Calculated properties

Within ωB97M-V/C-PCM//B3LYP-D4, the Al-P hydrolysis step in acidic wet etching of AlP (modeled by the AlCl₂(H₂O)-PH₂ cluster) with aqueous H₃O⁺ (hydrolysis reaction, 3 additional explicit waters, etchant concentration 1 mol/L) (remark: this method missed its lab check; the change with temperature is unreliable; the metal has fewer neighbors than in many solids, so may react far more easily than its film; the metal may hold too few waters; ωB97M-V's barriers on metals are below measured ones) is found to have a log₁₀(k_TST/s⁻¹) per bond (80 °C, [etchant] = 1 M) of 5.2 and a log₁₀(k_TST/s⁻¹) per bond (160 °C, [etchant] = 1 M) of 4.6.
PH₂(a) → PH(a) + H(a) on RuAl(110)-Al/Ru was studied in r2SCAN+rVV10//rev-vdW-DF2 (remark: the same calculation in rev-vdW-DF2 missed its lab check; the saddle is mainly another motion than the bond's breaking; the slab's lower magnetic state isn't used), where its activation energy (E_a) relative to the adsorbed reactant state equals 0.44 eV.
Within r2SCAN, an In atom (neighbours O at 2.09, 2.11, 2.15, 2.23 and 2.25 Å; nearest metal Zn at 3.19 Å; 4.91 Å from the defect) at an O vacancy holding one H (charge 0; as H on metal; the missing O was bonded to 1 In and 2 Ga; nearest metals Ga at 1.7 Å, Ga at 1.9 Å, In at 2.4 Å, Ga at 3.4 Å and Zn at 3.5 Å) in non-crystalline In–Ga–Zn oxide with [In]:[Ga]:[Zn] = 1:4:1 (remark: a learned potential made the glass; it may ionize in a larger cell; this form is never the stable one in HSE06) is found to have a s-orbital spin population in the atom's PAW sphere of 0.008 electrons, a n_p↑ − n_p↓ within the atomic PAW sphere of 0.001 electrons and a d-projected spin population within the atomic PAW sphere of 0.002 electrons.
sulfur in place of carbon close to where SiO₂ meets the polar surfaces of the 4H polytype of SiC (SiC side of interface 1 between Si-face 4H-SiC(0001) and SiO₂, depth 1.2 Å, site with bonds to 4 Si) was studied in HSE06 (remark: one site in one model), where its spin-only total magnetic moment of the supercell, charge state +1 equals 1 μB, its d_min of the S atom (bond to Si, q = +1) equals 2.168 Å, its IAO charge of the S atom, charge state +1 equals -0.17 e and its Hirshfeld spin population of the most spin-polarized atom, Si, charge state +1 equals 0.34 μB.
Within ωB97M-V//ωB97X-D3(BJ), neutral Cl atom loss from gas-phase YCl₃(thf) on electron-impact ionization, e⁻ + YCl₃(thf) → YCl₂(thf)⁺ + Cl + 2 e⁻ (thf: tetrahydrofuran) (remark: not checked against measurements) is found to have a thermochemical threshold at 0 K of 10.93 eV.
Zn on Zr's site in monoclinic ZrO2 [P21/c] (charge -1, spin 1/2, about C1 symmetry, nucleus: Zr with 7 O at 2.06 to 2.28 Å, 2.13 Å from the atom with the most spin) was studied in r2SCAN on HSE06 geometries (remark: this charge is never the stable one; the isotropic part lacks core polarization; in a test radical the isotropic part was over 25% off the all-electron value), where its axial hyperfine parameter b of ⁹¹Zr (defined by A∥ = a + 2b) equals 0.52 MHz.
the transition state for diffusion of O into the Co/Si-terminated CoSi(100) surface (the most weakly bound atom of an adsorbed layer of 10.3 O atoms/nm² (8 per cell), with the others left on the surface, between its most stable site on the surface and that up to 2.15 Å deep) was studied in rev-vdW-DF2 (remark: the highest saddle may be that of a move along the surface; the saddle leads to a state with another adatom moved), where its Δr_max of the host atoms (due to all O in the cell) equals 1.33 Å and its O-induced host strain energy (supercell total for all O atoms) equals 3.93 eV.
transition state 2 for aqueous-phase rupture of the W–O bond by F⁻ in a WO₂(OH)-OWO₂OH cluster representing WO₃ (1 further explicit water, etchant at 1 mol/L, a path on which the metal first binds the new group; at this point: W-O forms, W-O breaks and H transfer) was studied in B3LYP-D4/C-PCM, where its r(W–O_leaving) equals 2.657 Å and its magnitude of the unstable-mode frequency equals 695 cm^-1.
Within HSE06 ΔSCF on r2SCAN+rVV10 geometries, a Cl atom (bonded to 2 Zn of the surface) of reacted SiMe3Cl (split into C3H9Si (on F) and Cl (on Zn)) on fluorinated ZnO(101̄0) surface of wurtzite, 11.9 F per nm² (adsorption density 0.75 nm⁻²) (remark: not checked against measurements; the surface is metastable, as it has a lower form; other products may be lower) is found to have a Cl 2p3/2 binding energy shift relative to Cl bonded to Si in gas-phase trimethylchlorosilane of -0.08 eV.
the reaction MoO2Cl2* → MoO2Cl* + Cl* on Si-terminated tetragonal MoSi2(112) precovered with 6.5 CH3 per nm² (1.24 nm² cell) was studied in harmonic transition-state theory on rev-vdW-DF2 (remark: this method missed its lab check on clean surfaces' barriers; the layer has a lower arrangement that the search missed; the surface itself rearranges; the layer rearranges into a higher form than its reference, and a lower one may exist; may include a further rebuilding of the surface; may be too fast, as any rise to the separated fragments isn't counted), where its log10(reaction probability per collision from the gas) at 300 °C, site blocking by the layer ignored equals 0.0.
Within transition-state theory with Eckart tunneling on ωB97M-V//ωB97X-D3(BJ), the gas-phase abstraction step [Ir(EtCp)(CO)2] + NH₂ → [Ir(cyclo[C(CHCH₃)CHCHCHCH])(CO)₂] + NH₃ (remark: not checked against measurements) is found to have a log10(k_∞/cm³ molecule⁻¹ s⁻¹) at 100 °C of -16.0, a log10(k_∞/cm³ molecule⁻¹ s⁻¹) at 200 °C of -15.5, a log10(k_∞/cm³ molecule⁻¹ s⁻¹) at 300 °C of -15.1 and a log10(k_∞/cm³ molecule⁻¹ s⁻¹) at 400 °C of -14.8.
Within LC-ωPBE-D3(BJ)/SMD//B3LYP-D4, the wet-etch step in which H₃PO₄ in water breaks the Mo-O bond of the MoO₃ cluster model MoO₂(OH)-OMoO₂OH (explicit solvation +1 H₂O, etchant 1 mol·L⁻¹, initial binding of the incoming group at the metal) (remark: this method missed its lab check; the change with temperature is unreliable; the metal has fewer neighbors than in many solids, so may react far more easily than its film; the metal may hold too few waters; ωB97M-V's barriers on metals are below measured ones; forms with a further bridge, which can be much lower, were left out) is found to have a log₁₀(k_TST/s⁻¹) per bond (80 °C, [etchant] = 1 M) of 7.5 and a log₁₀(k_TST/s⁻¹) per bond (160 °C, [etchant] = 1 M) of 7.7.
A C atom (bonded to H and 2 O) of intact adsorbed HCOOH on hydroxylated β-Ga2O3(010), with 5.8 terminal OH and 5.8 bridging OH per nm² (coverage 0.73 per nm²) was studied in r2SCAN on r2SCAN+rVV10 geometries (remark: partly dissociated, with a bond stretched by over 18%; at best metastable, as a reacted form is lower; less sure, as electrons probably drifted into a level that the hole pulls down), where its Bader charge on C in the core-hole state, including the charge of the hole equals 0.48 e and its extra electrons in the adsorbate's Bader volumes with the core hole relative to the ground state (overestimate of charge transfer) equals 0.33.
Within DD-r2SCAN, a carbon-for-silicon substitution (C_Si) in beta-N₄Si₃ [P6₃/m] (M_tot = 0 μ_B at q = -2, M_tot = 1 μ_B at q = -3) (remark: one charge is never the lowest (negative U); from an extrapolated curve; such values missed their lab check) is found to have a lattice relaxation energy in charge state -3, starting from the relaxed structure of charge state -2 of 3.28 eV.
Within HSE06, the F dopant at the O site of amorphous In-Zn-O with cation ratio In:Zn = 2:1 (O site originally coordinated by two Zn (1.89, 1.98 Å) and two In (2.15, 2.18 Å), Fermi level at the CBM, relative to ½F₂ and ½O₂) (remark: a learned potential made the glass; not checked against measurements; one site in one model; includes a lasting rearrangement of the glass) is found to have a formation energy in charge state +1 of -1.51 eV.
The etch step (*Ge)2(*GeH)Ge(OH) + HF(g) → (*Ge)(*GeH)GeF(OH) + *GeH (HF breaking the Ge-Ge back bond) on slab of Ge(100)-(2×1) with one OH and one H bonded to every dimer, OH lining one side of the row and H the other (at the Ge that loses its 2.44 Å bond, starting from O at 1.80 Å and Ge at 2.44, 2.45, 2.52 Å, 1.28 nm² surface cell) was studied in rev-vdW-DF2//r2SCAN+rVV10 (remark: not checked against measurements), where its adsorption energy ΔE_ads of the unreacted species (more negative = more strongly bound) equals -0.79 eV and its E(product) − E(separated reactants) equals -0.04 eV.
an extra Al atom in amorphous GeSe (charge +1, mean over cells' lowest sites) was studied in r2SCAN (remark: this method missed its lab check; a learned potential made the glass), where its d_min(Al–X), X = any neighbouring atom equals 2.34 Å.
Within rev-vdW-DF2//r2SCAN+rVV10, the SiHCl₃ + clean bixbyite In₂O₃(111) system (coverage 0.56 per nm², reacted: split into SiHCl2 (on O) and Cl (on In), 1 Si-Cl bond opened) (remark: not checked against measurements; other products may be lower) is found to have a reaction energy for chemisorption from the gas, with reaction at the surface (negative = exothermic) of -2.74 eV.
A germanium–oxygen defect pair (Ge_C–O_C) in C [Fd3̄m] (charge +1, spin 1/2, about Cs symmetry, nucleus: Ge with 1 O at 1.77 Å and 3 C at 1.77 to 1.78 Å, part of the defect, 2.73 Å from the atom with the most spin) was studied in PBEsol on HSE06 geometries, where its germanium-73 quadrupole coupling constant (QCC) equals -149 MHz and its ∫(ρ↑ − ρ↓) dV over the atom's Voronoi cell equals 0.013 electrons.
the gas-phase formation of WO(CH₃)₃F and Al(CH₃)₂F from WO(CH₃)₂F₂ and Al(CH₃)₃ via ligand exchange was studied in r2SCAN-D4//ωB97X-D3(BJ) (remark: not checked against measurements), where its ΔH_rxn at 298 K equals -47.1 kJ/mol.
Within binary-encounter-Bethe (BEB) theory on G0W0 levels//ωB97X-D3(BJ), gaseous Zr(MeCp)2Me(OMe) (name: methoxo(methyl)bis(methylcyclopentadienyl)zirconium) (remark: not checked against measurements) is found to have an electron-impact ionization rate constant (Maxwellian EEDF, T_e = 2 eV) of 1.9e-15 m³/s, an electron-impact ionization rate constant (Maxwellian EEDF, T_e = 3 eV) of 1.2e-14 m³/s, an electron-impact ionization rate constant (Maxwellian EEDF, T_e = 5 eV) of 7e-14 m³/s and an electron-impact ionization rate constant (Maxwellian EEDF, T_e = 10 eV) of 3.3e-13 m³/s.
Within PBEsol on HSE06 geometries, a niobium–fluorine defect pair (Nb_Hf–Fᵢ) in monoclinic HfO₂ (charge +1, spin 1/2, about C1 symmetry, nucleus: Hf with 7 O at 2.06 to 2.22 Å, 2.18 Å from the atom with the most spin) is found to have a ∫(ρ↑ − ρ↓) dV over the atom's Voronoi cell of -0.011 electrons.
Al(CH₃CH(CH₂)CH₃)2F adsorbed at the Al termination of D0₂₃ ZrAl₃(110) was studied in r2SCAN+rVV10//rev-vdW-DF2 (remark: the same calculation in rev-vdW-DF2 missed its lab check; some starts fell apart, so it may be short-lived), where its adsorption energy E_ads (negative = bound) equals -1.98 eV and its ΔE_form (ref. Al(s), CH₄(g), HF(g), H₂(g)) equals 2.44 eV.
Within r2SCAN, an O atom (bonded to 3 In; 3.34 Å from the defect) at an O vacancy holding one H (charge +1; as H on metal; the missing O was bonded to 2 In and 2 Zn; nearest metals Zn at 1.7 Å, Zn at 1.8 Å, In at 2.5 Å, In at 2.7 Å and Zn at 3.6 Å) in non-crystalline In–Ga–Zn oxide with [In]:[Ga]:[Zn] = 3:1:1 (remark: not checked against measurements; a learned potential made the glass; without the cell's charged background, about 0.2 eV higher per unit of positive charge; with the core hole its sign may differ) is found to have a ΔE_B(O 1s, initial state) with respect to the pristine-film O average of 0.04 eV and an initial-state O 1s core-level binding energy shift relative to the same atom in the defect-free structure of -0.01 eV.
The etch step (*NH)2(*O)Si(OH) + HF(g) + NH3(g) → (*NH)2(*O)SiF + H2O(g) + NH3(g) (HF replacing OH, with NH3 as the proton's relay) on amorphous Si₂N₂O with 1.7 × 10¹⁴ NH₂/cm², 3.4 × 10¹⁴ OH/cm² and 3.4 × 10¹⁴ NH/cm² (at the Si atom initially bonded to two O (1.62, 1.66 Å) and two N (1.70, 1.73 Å), 1.62 Å bond cleaved, 1.18 nm² surface cell) was studied in rev-vdW-DF2//r2SCAN+rVV10 (remark: r2SCAN+rVV10 missed its lab check on barriers; a higher saddle may lie on the way; its edge-sharing tetrahedra may be unusually reactive; one patch of a glass that a learned potential made; one site of one small amorphous model; the saddle covers only a later part of the step; the surface is metastable, as it has a lower form), where its ΔE‡ measured from the separated reactants equals -0.36 eV.
the gas-phase reaction W(CO)5(CNMe) → W(CO)5 + CNMe (CNMe: methyl isocyanide) was studied in a collision-limit estimate on ωB97M-V//PBE0-D3(BJ) (remark: not checked against measurements), where its maximum possible log10 k∞ at 200 °C, k∞ in s⁻¹ equals -4.6, its maximum possible log10 k∞ at 300 °C, k∞ in s⁻¹ equals -0.6 and its maximum possible log10 k∞ at 400 °C, k∞ in s⁻¹ equals 2.1.
Within PBEsol at r2SCAN's lattice, P on O's site in α-quartz SiO2 [P3221] (charge +1, C1 symmetry, atom: the defect's P, with 2 Si as neighbours) (remark: the ground state's spin is unsure) is found to have an Einstein wavenumber ν̃_E in the stiffest direction with the remaining atoms held fixed of 412 cm^-1.
A C atom (in C8H13Pt; bonded to H, 2 C and Pt) of reacted Pt(MeCp)Me3 (split into C8H13Pt (on Ge and Si) and CH3 (on Si)) on bare Si0.5Ge0.5(100), with buckled dimers (p(2×2)) (coverage 0.82 per nm²) was studied in r2SCAN ΔSCF on r2SCAN+rVV10 geometries (remark: not checked against measurements; one random arrangement of the alloy; other products may be lower), where its initial-state part of the C 1s shift (relative to C bonded to H, 2 C and Pt in gaseous Pt(MeCp)Me3, C-C 1.43 Å, C-Pt 2.33 Å) equals 0.98 eV.
O at an interstitial site in amorphous In-Ga-Zn oxide (In:Ga:Zn = 1:2:1 at. ratio) (site hosting a peroxide anion at net defect charge 0, cation–O distances 1.87 Å (Ga) and 2.22 Å (Zn) for one atom, 1.96 Å (Zn) and 2.15 Å (In) for the other) was studied in HSE06 (relaxed in HSE06) (remark: a learned potential made the glass; not checked against measurements, and a related check on crystals missed; the RPA puts such levels lower in energy; one site in one model; includes a lasting rearrangement of the glass), where its E_CBM - E(0/-2) equals 1.19 eV.
Within r2SCAN+rVV10, a surface Ti atom (bonded to 5 N, and to I of the adsorbate; level with the adsorbate-free surface's top heavy atom; one of 4 alike) beside intact adsorbed SiI4 on bare TiN(100) surface (adsorption density 0.86 nm⁻²) (remark: partly dissociated, with a bond stretched by over 18%; at best metastable, as a reacted form is lower) is found to have a length of the shortest titanium–nitrogen bond of 2.11 Å, a longest Ti–N bond length of 2.13 Å and a bond length between surface Ti and adsorbate I of 2.85 Å.
A strontium–tantalum defect pair (Sr_Hf–Ta_Hf) in HfO₄Zr [Pc] (polar orthorhombic phase, Hf and Zr in alternate (001) planes, charge 0, spin 1/2, about C1 symmetry, nucleus: Zr with 7 O at 2.01 to 2.33 Å, 2.1 Å from the atom with the most spin) was studied in DD-PBE0 on HSE06 geometries (remark: this charge is never the stable one), where its quadrupolar coupling constant of ⁹¹Zr equals -16.4 MHz and its ∫(ρ↑ − ρ↓) dV over the atom's Voronoi cell equals -0.012 electrons.
Within a mean-field microkinetic model on optB88-vdW//rev-vdW-DF2 (worse than guessing on published processes), Ir growth on Ir(100) by thermal ALD with alternating pulses of Ir(C₂H₄)₂(acac) and NH₃ (doses: 10 Pa for 2 s then 100 Pa for 10 s, with 5 s purges, acac: acetylacetonate) (remark: this model missed its lab check; the precursor already loosens a ligand as it lands; the model has no sink for the precursor's carbon, so any that stays limits growth; saturation is unsure, as dense layers rebuild the surface; no growth of Ir, with solid C favoured; that may be false, as this functional puts deposition too far uphill) is found to have a net number of Ir atoms deposited per unit area per cycle at 100 °C of 0.00 atoms/nm² and a net number of Ir atoms deposited per unit area per cycle at 200 °C of 0.00 atoms/nm².